First-principles data

Calculations on the etch step (*O)3SiCl + HCl(g) + H2O(g) → (*O)2SiCl2 + *OH + H2O(g) (HCl breaking the Si-O back bond, with H2O as the proton's relay) on α-cristobalite SiO₂(101) with a surface Cl concentration of 4.9 × 10¹⁴ atoms/cm² (periodic slab with a lateral area of 1.63 nm²) with rev-vdW-DF2//r2SCAN+rVV10 (remark: r2SCAN+rVV10 missed its lab check on barriers; a better way to the gas may need less) yield an overall activation barrier including desorption (largest uphill energy difference from any state to a later one) of 1.86 eV.

Calculations on the etch step *Ti + *OH + HBr(g) → *Ti-Br + H2O(g) (HBr turning OH into H2O; once the site has reacted with 1 HBr) on pristine (101) facet of anatase TiO₂ (periodic slab with a lateral area of 1.16 nm²) with HSE06-D3(BJ)//r2SCAN+rVV10 (remark: not checked against measurements; a higher saddle may lie on the way; includes a rearrangement after desorption; the barrier may be largely the molecule's release from another site) yield an overall activation barrier including desorption (largest uphill energy difference from any state to a later one) of 0.71 eV.

With HSE06-D3(BJ)//r2SCAN+rVV10, we obtain for the etch step (*F)2GaF2 → the surface without it + GaF3(g) (GaF3 leaving; once the site has reacted with 3 F2) on clean GaSb(110) (lateral cell area of 1.58 nm²) (remark: not checked against measurements; other bonds change too; the products lie above the transition state; the saddle covers only part of the step) a maximum energy climb along the path through desorption, from any state to a later one of 1.78 eV.

With RPBE on rescaled rev-vdW-DF2 geometries, we obtain for near-surface P migration away from the bulk at stepped Ir(211) (1.4 P/nm², subsurface (≤ 2.15 Å deep) → surface, most stable site of each) (remark: not checked against measurements; a host atom moved far off its site; metastable, as a structure with a displaced host atom lies lower; the saddle leads to a state with a displaced host atom) an overall ΔE‡ (no ZPE correction) of 0.15 eV.